First-principles data

transition-state theory on HSE06-D3(BJ)//r²SCAN+rVV10 gives tetrakis(ethylmethylamido)hafnium adsorbed on Cl-terminated monoclinic HfO$_2$($\bar{1}$11) (2.3 terminal and 6.9 bridging Cl nm⁻²) (supercell area 1.31 nm², p$_{gas}$ = 10 Pa) (remark: not checked against measurements; includes the strain of a crowded layer) a common logarithm of the fraction of sites occupied by the intact molecule at equilibrium at 250 °C, disregarding reactions of -6.4.

transition-state theory on r²SCAN+rVV10 predicts that the reaction O-H* + Ru(PhEt)(Et-chd) → O-Ru(Et-chd)(PhEt·H)* (Ru(PhEt)(Et-chd) = (1-ethyl-1,4-cyclohexadiene)(ethylbenzene)ruthenium) on α-cristobalite SiO$_2$(101) slab terminated by single silanols at a coverage of 4.9 nm⁻² (supercell area 1.63 nm², p$_{gas}$ = 10 Pa) (remark: this method missed its lab check on sticking probabilities; a lower path may exist; with estimated vibrations) has a lg(A/s⁻¹) for the forward reaction of the adsorbed reactant, T = 250 °C of 12.5 and a log10 of the surface reaction rate constant relative to the adsorbed state, k in s⁻¹, T = 250 °C of -4.6.

transition-state theory on r²SCAN+rVV10 predicts that the reaction [C6H5N]H* + SiH3(NSi2H6) → [C6H5N]SiH3* + disilazane at a full inhibitor layer of aniline (bound by aniline → C6H6N* + ½ H2; 2.7 per nm²) on bare (110) face of tungsten (supercell area 1.48 nm², p$_{gas}$ = 10 Pa) (remark: not checked against measurements; from a constrained structure, not a true saddle; with estimated vibrations) has a lg(A/s⁻¹) for the forward reaction of the adsorbed reactant, T = 250 °C of 7.6 and a log10 of the surface reaction rate constant relative to the adsorbed state, k in s⁻¹, T = 250 °C of 5.7.

transition-state theory on optB88-vdW//r²SCAN+rVV10 predicts that H2 adsorbed on β-Si3N4(0001) with 6.0 OH and 6.0 NH per nm², carrying the product of O-H* + RuCp2 → O-Ru(C5H5)* + CpH (supercell area 1.50 nm², p$_{gas}$ = 10 Pa) (remark: not checked against measurements; the slab has a lower form) has a common logarithm of the fraction of sites occupied by the intact molecule at equilibrium at 250 °C, disregarding reactions of -6.7.

transition-state theory on r²SCAN+rVV10 gives the reaction Mo(CO)6 → Mo(CO)5* + CO* at a full inhibitor layer of 1-hexyne (bound by BuCCH → C6H9* + ½ H2; 5.6 per nm²) on clean (100)-oriented TiN surface (supercell area 1.78 nm², p$_{gas}$ = 10 Pa) (remark: not checked against measurements; from a constrained structure, not a true saddle; its electronic state is in doubt; the inhibitors move aside, over an unknown barrier; with estimated vibrations) a k$_B$ T² d ln k/dT for the reaction from the adsorbed state at 250 °C of 3.88 eV, a lg(A/s⁻¹) for the forward reaction of the adsorbed reactant, T = 250 °C of 10.6 and a log10 of the surface reaction rate constant relative to the adsorbed state, k in s⁻¹, T = 250 °C of -26.7.

optB88-vdW//r²SCAN+rVV10 predicts that the reaction [C4H7O2]* + HfCl4 → Cl* + [C4H7O2]HfCl3* at a full inhibitor layer of butanoic acid (bound by nPrCOOH → C4H7O2* + ½ H2; 6.1 per nm²), less one molecule per cell, on bare (111) face of copper (1.48 nm² periodic slab model) (remark: not checked against measurements) has an E(adsorbed products) − E(separated reactants) of -1.36 eV.

transition-state theory on optB88-vdW//r²SCAN+rVV10 gives the reaction [C4H9S]* + Ru(EtCp)2 → EtCp* + [C4H9S]Ru(EtCp) (Ru(EtCp)2 = bis(ethylcyclopentadienyl)ruthenium) at a full inhibitor layer of butanethiol (bound by BuSH + NH2* → C4H9S* + NH3; 3.4 per nm²), less one molecule per cell, on Si(100)-(2×1):NH$_2$,H (one pair per dimer, NH$_2$ confined to one side of the dimer row) (supercell area 1.18 nm², p$_{gas}$ = 10 Pa) (remark: not checked against measurements; a higher saddle may lie on the way; crowded by its periodic images; from a constrained structure, not a true saddle; with estimated vibrations) a log10 of the surface reaction rate constant relative to the adsorbed state, k in s⁻¹, T = 250 °C of -25.6.

transition-state theory on optB88-vdW//r²SCAN+rVV10 gives the reaction HfCp2Me2 → Hf(C5H5)2Me* + Me* (HfCp2Me2 = bis(cyclopentadienyl)dimethylhafnium) on bare (110) face of molybdenum (supercell area 1.12 nm², p$_{gas}$ = 10 Pa) (remark: r2SCAN+rVV10 missed its lab check on sticking probabilities; a higher saddle may lie on the way; a lower path may exist; other bonds change too; the adsorbed molecule has a nearly broken bond; the product can fall back, so it assumes a further step that takes 1 s) a log10(net TOF / s⁻¹) at 150 °C, without competing reactions of 2.0, a log10(net TOF / s⁻¹) at 250 °C, without competing reactions of 1.5, a log10(net TOF / s⁻¹) at 350 °C, without competing reactions of -0.3 and a log10(net TOF / s⁻¹) at 450 °C, without competing reactions of -2.4.

transition-state theory on optB88-vdW//r²SCAN+rVV10 gives the reaction Ru(EtCp)2 → C14H17Ru* + H* (by C-H scission; Ru(EtCp)2 = bis(ethylcyclopentadienyl)ruthenium) at a full inhibitor layer of acetone (bound by acetone → C3H5O* + ½ H2; 4.4 per nm²) on bare (0001) face of ruthenium (supercell area 1.57 nm², p$_{gas}$ = 10 Pa) (remark: not checked against measurements; a spectator ligand has slipped on or left its metal; an unconfirmed saddle; the inhibitors move aside, over an unknown barrier; with estimated vibrations) a k$_B$ T² d ln k/dT for the reaction from the adsorbed state at 250 °C of 2.72 eV, a log10 of the surface reaction rate constant relative to the adsorbed state, k in s⁻¹, T = 250 °C of -13.4, a log10 of the reverse rate constant in s⁻¹ at 250 °C of -0.2 and a log10 of the reactive sticking coefficient at 250 °C of -23.7.